Simulation summary

DD-PBE0 gives N on O's site in amorphous InGaZnO4 (cooled at 3 K/ps) (at an O site originally bonded to Ga at 1.85 Å, Zn at 1.97 Å, Zn at 2.14 Å, In at 2.21 Å) (remark: a learned potential made the glass; not checked against measurements, and a related check on crystals missed; one site in one model; includes a lasting rearrangement of the glass) a (+1/-1) level's depth below the conduction band minimum of 1.47 eV and a (+1/-1) level relative to the valence band maximum of 2.00 eV.